Within r²SCAN, Ca2Pd7GaP3 (I-4m2, tetragonal) is found to have an electronic density of states near the Fermi level (within about 0.4 eV) of 0.381 states/eV per atom.

Within HSE, substitutional hafnium on the zirconium site (Hf_Zr) in MgZrPd (P31m, trigonal) (on 1 of 9 sublattice sites) is found to have an electronic density of states near the Fermi level (within about 0.4 eV) of 0.660 states/eV per atom.

Within GGA-PBEsol, substitutional cadmium on the gallium site (Cd_Ga) in CrPt9Ga2 (P4/mmm, tetragonal) (on 1 of 8 sublattice sites) is found to have an electronic density of states near the Fermi level (within about 0.4 eV) of 0.791 states/eV per atom, a spin polarization ratio near the Fermi energy of 33.85 %, a total spin magnetic moment of the cell of 8.335 μ_B and a largest atomic spin magnetic moment of 2.459 μ_B.

Within SOGGA11, Y3Si (Pnma, orthorhombic) is found to have an electronic density of states near the Fermi level (within about 0.4 eV) of 1.202 states/eV per atom.

In8P7As (Pmmm) was studied in HLE17, where its electronic density of states near the Fermi level (within about 0.4 eV) equals 0.460 states/eV per atom.

Within r2SCAN+SOC, Mg2Rh3Si (Cmmm, orthorhombic) is found to have an electronic density of states near the Fermi level (within about 0.4 eV) of 0.231 states/eV per atom.

Within DFT-LDA, a neutral Hf vacancy in HfPtSe2Te2 (P-3m1) (24-atom cell) is found to have an electronic density of states near the Fermi level (within about 0.4 eV) of 0.401 states/eV per atom.

Within HSE, Hf substituting for In (site 2 of 3) in Pt3In2 (P63/mmc) (1 in 16) is found to have an electronic density of states near the Fermi level (within about 0.4 eV) of 0.185 states/eV per atom.

Within vdW-DF3-opt2, La6SiP2S3 (C2/m, monoclinic) is found to have an electronic density of states near the Fermi level (within about 0.4 eV) of 0.343 states/eV per atom.

Substitutional iron on the platinum site (Fe_Pt) in B20 PtAl (P2_13, cubic) (on 1 of 16 sublattice sites) was studied in HSEsol, where its electronic density of states near the Fermi level (within about 0.4 eV) equals 0.164 states/eV per atom, its spin polarization ratio near the Fermi energy equals -31.87 %, its total spin magnetic moment of the cell equals 2.473 μ_B and its largest atomic spin magnetic moment equals 2.801 μ_B.

Within HSE, a neutral palladium vacancy defect (Vac_Pd) (next to 3 Tl and 6 Y) in YPdTl (P31m, trigonal) (27-atom supercell) is found to have an electronic density of states near the Fermi level (within about 0.4 eV) of 0.501 states/eV per atom.

Within r2SCAN+rVV10, substitutional zinc on the germanium site (Zn_Ge) in beta-MoGe2 (on 1 of 18 sublattice sites) (remark: doubtful: the average over energy may be far from the value at the Fermi level itself, and can even change the other way) is found to have an electronic density of states near the Fermi level (within about 0.4 eV) of 0.292 states/eV per atom.

MgY2Ni (P4/mmm, tetragonal) was studied in r2SCAN+rVV10, where its electronic density of states near the Fermi level (within about 0.4 eV) equals 0.693 states/eV per atom.

Within HSE, HfGa3 (Fmmm, orthorhombic) is found to have an electronic density of states near the Fermi level (within about 0.4 eV) of 0.213 states/eV per atom.

Substitutional indium on the antimony site (In_Sb) in La5Ir2Sb (Fmmm, orthorhombic) (on 1 of 4 sublattice sites) was studied in r²SCAN, where its electronic density of states near the Fermi level (within about 0.4 eV) equals 0.893 states/eV per atom.

A neutral zirconium-on-hafnium antisite defect (Zr_Hf) in HfZrAs2S2 (C2, monoclinic) (30-atom supercell) was studied in r²SCAN, where its electronic density of states near the Fermi level (within about 0.4 eV) equals 0.165 states/eV per atom.

Within GGA-PBEsol, substitutional cobalt on the manganese site (Co_Mn) in MnNi3 (P6_3/mmc, hexagonal) (on 1 of 6 sublattice sites) is found to have an electronic density of states near the Fermi level (within about 0.4 eV) of 1.189 states/eV per atom, a spin polarization ratio near the Fermi energy of -3.60 %, a total spin magnetic moment of the cell of 27.95 μ_B and a largest atomic spin magnetic moment of 3.116 μ_B.

Within HSE, substitutional gallium on the cobalt site (Ga_Co) in WMoRu5Co (Amm2, orthorhombic) (on 1 of 4 sublattice sites) is found to have an electronic density of states near the Fermi level (within about 0.4 eV) of 0.518 states/eV per atom.

Within vdW-DF3-opt2, C11b Cr2Al (I4/mmm, tetragonal) is found to have an electronic density of states near the Fermi level (within about 0.4 eV) of 0.784 states/eV per atom.

Within mBEEF, MnVSe3 (Pm) is found to have an electronic density of states near the Fermi level (within about 0.4 eV) of 0.444 states/eV per atom and a largest atomic spin magnetic moment of 3.835 μ_B.

Within BEEF-vdW, AgZnGaSe3 (P1, triclinic) is found to have an electronic density of states near the Fermi level (within about 0.4 eV) of 0.073 states/eV per atom.

ScAg2Sb (P4/mmm, tetragonal) was studied in AM05, where its electronic density of states near the Fermi level (within about 0.4 eV) equals 0.326 states/eV per atom.

Within GGA-PBEsol, a neutral carbon vacancy defect (Va_C) (next to 6 Ta) in Ta5W2VC8 (Cm, monoclinic) (48-atom supercell) is found to have an electronic density of states near the Fermi level (within about 0.4 eV) of 0.391 states/eV per atom.

HgPb4Se4Te (I4mm, tetragonal) was studied in rMS-RPBEl (remark: doubtful), where its electronic density of states near the Fermi level (within about 0.4 eV) equals 0.155 states/eV per atom.

A neutral titanium vacancy defect (Vac_Ti) in Ti3AuC (Pm-3m, cubic) (40-atom supercell) was studied in r2SCAN+SOC, where its electronic density of states near the Fermi level (within about 0.4 eV) equals 0.619 states/eV per atom.

Within MS2, substitutional tantalum on the titanium site (Ta_Ti) in a sheet of TiS2 (25% Ta doping) is found to have an electronic density of states near the Fermi level (within about 0.4 eV) of 0.381 states/eV per atom.

Within HSE, Ni substituting for Cu (site 1 of 2) in Cu3AsS4 (I-42m) (1 in 15) is found to have an electronic density of states near the Fermi level (within about 0.4 eV) of 0.072 states/eV per atom.

A neutral Mg interstitial in Mg4Au2In (R-3m) (28-atom cell) was studied in revTPSS, where its electronic density of states near the Fermi level (within about 0.4 eV) equals 0.311 states/eV per atom.

Within HSE06+D3(BJ), substitutional germanium on the tantalum site (Ge_Ta) (site 2 of 2) in 6R-TaS2 (on 1 of 8 sublattice sites) is found to have an electronic density of states near the Fermi level (within about 0.4 eV) of 0.283 states/eV per atom.

Within HSE, Ba2CaAu (P4/mmm) is found to have an electronic density of states near the Fermi level (within about 0.4 eV) of 0.877 states/eV per atom.

Within GGA-PBEsol, Au substituting for Cu (next to 5 In and 9 Ni) in Ni5Cu3In4 (P3m1) (1 in 9) is found to have an electronic density of states near the Fermi level (within about 0.4 eV) of 0.567 states/eV per atom.

The neutral arsenic self-interstitial (As_i) in Ca2Cu2AsSb (P-6m2, hexagonal) (24-atom supercell) was studied in MS0, where its electronic density of states near the Fermi level (within about 0.4 eV) equals 0.255 states/eV per atom.